DFT-r2SCAN predicts that Fe2Ni2Ir [#12] has a m(Fe) of 3.12 μ_B, a m(Ni) of 0.80 μ_B and a m(Ir) of 0.74 μ_B.
DFT-r2SCAN gives Sr3EuZr4O12 [#6] a m(Eu) of 6.69 μ_B.
r2SCAN+U predicts that Ni2MnV3(PO4)6 [#1] has a m(Mn) of 3.30 μ_B.
r2SCAN+rVV10 predicts that Sr2EuS3 [#164] has a m(Eu) of 6.80 μ_B.
DFT-r2SCAN predicts that VFePt3 [#15] has a m(V) of -1.35 μ_B and a m(Fe) of 3.30 μ_B.
DFT-r2SCAN predicts that Eu6ReO12 [#148] has a m(Eu) of 6.05 μ_B and a m(Re) of 0.06 μ_B.
DFT-r2SCAN gives Cs3K2HgF9 [P-3m1] a m(Hg) of 0.55 μ_B.
DFT-r2SCAN predicts that YSc2Mg9 [R-3m] has a m(Sc) of 0.36 μ_B.
DFT-r2SCAN predicts that Sr2CaSn2 [#127] has a m(Sr) of 0.04 μ_B and a m(Ca) of 0.07 μ_B.
r2SCAN+U predicts that CaFe2O2(PO4)2 [#70] has a m(Fe) of 3.65 μ_B.
r2SCAN+rVV10 predicts that C6H12CuN6O10 [#2] has a m(Cu) of 0.71 μ_B.
DFT-r2SCAN gives ScZrN [#156] a m(Sc) of 0.11 μ_B and a m(Zr) of -0.03 μ_B.